DFT results

YPd4Ga2 (P4_2/mnm) by r²SCAN -> (ρλ)_max (worst transport axis) 21.8 ×10⁻¹⁶ Ω m²
Pd2CuAu3In3 (P-62m) by r²SCAN -> (ρλ)_max (worst transport axis) 12.7 ×10⁻¹⁶ Ω m²
CaAu3Ga3 (P2_1/m) by r²SCAN -> (ρλ)_max (worst transport axis) 29.4 ×10⁻¹⁶ Ω m²
LaMgRh2Si2 (P-3m1) by r²SCAN -> (ρλ)_max (worst transport axis) 17.5 ×10⁻¹⁶ Ω m²
GdCuIn (P-62m) by r²SCAN -> (ρλ)_max (worst transport axis) 30.2 ×10⁻¹⁶ Ω m², spin polarization of the current -29 %
La6Se5S (C2/m) by r2SCAN+rVV10 -> (ρλ)_max (worst transport axis) 18.7 ×10⁻¹⁶ Ω m²
K3NpV2S6 (C2/m) by r²SCAN -> (ρλ)_max (worst transport axis) 398 ×10⁻¹⁶ Ω m², spin polarization of the current 100 %
Y5Ni2Pd (I4/mcm) by r²SCAN -> (ρλ)_max (worst transport axis) 26.2 ×10⁻¹⁶ Ω m², spin polarization of the current 18 %
Mg2HfIn4 (Cmmm) by r²SCAN -> (ρλ)_max (worst transport axis) 27.5 ×10⁻¹⁶ Ω m²
Ag4Zn4In (I4/mmm) by r²SCAN -> (ρλ)_max (worst transport axis) 10.4 ×10⁻¹⁶ Ω m²
MnAgZn6 (P4/mmm) by r²SCAN -> (ρλ)_max (worst transport axis) 12.8 ×10⁻¹⁶ Ω m², spin polarization of the current 48 %
La4Ag3In2 (C2/m) by r²SCAN -> (ρλ)_max (worst transport axis) 45.8 ×10⁻¹⁶ Ω m², spin polarization of the current 9 %
LaMgIn2 (P4/mmm) by r²SCAN -> (ρλ)_max (worst transport axis) 19.7 ×10⁻¹⁶ Ω m²
ScMgZnSn (Pmmm) by r²SCAN -> (ρλ)_max (worst transport axis) 17.2 ×10⁻¹⁶ Ω m²
Y3Cu2Ga7 (R-3m) by r²SCAN -> (ρλ)_max (worst transport axis) 23.1 ×10⁻¹⁶ Ω m²
ScRh3Ga2 (Cmmm) by r²SCAN -> (ρλ)_max (worst transport axis) 32.9 ×10⁻¹⁶ Ω m²
PdPtAg4 (Pmmm) by r²SCAN -> (ρλ)_max (worst transport axis) 17.6 ×10⁻¹⁶ Ω m²
MgRu5Si4 (P4/mmm) by r²SCAN -> (ρλ)_max (worst transport axis) 32.2 ×10⁻¹⁶ Ω m²
Ta2Rh9Zn (P4/mmm) by r²SCAN -> (ρλ)_max (worst transport axis) 15.7 ×10⁻¹⁶ Ω m²
CaMg3Zn (P21/m) by r²SCAN -> (ρλ)_max (worst transport axis) 20.2 ×10⁻¹⁶ Ω m²
Y3Cu2Zn (P-3m1) by r²SCAN -> (ρλ)_max (worst transport axis) 16.6 ×10⁻¹⁶ Ω m²
Ca2Au3Ga4Al (P-4m2) by r²SCAN -> (ρλ)_max (worst transport axis) 17.4 ×10⁻¹⁶ Ω m²
Y4Pt3Ga16 (P4/mmm) by r²SCAN -> (ρλ)_max (worst transport axis) 58.8 ×10⁻¹⁶ Ω m²
YAgAl4Ge2 (R-3m) by r²SCAN -> (ρλ)_max (worst transport axis) 111 ×10⁻¹⁶ Ω m²